When V_O defect in the interface region of a-SiO2 on a-InGaZnO4, interface model 2 (3.2 angstroms inside the InGaZnO4 (amorphous) from interface 1) is calculated with TASK (remark: one site in one model; one charge is only metastable; the glass itself may hold the carrier; the defect moves or rebonds away from this site; an unsure charge correction; a lower structure may be missing; the same calculation in HSE06 missed its lab check), the thermodynamic charge-state transition energy (+2/0) measured from the valence band top of amorphous InGaZnO4 is 2.48 eV.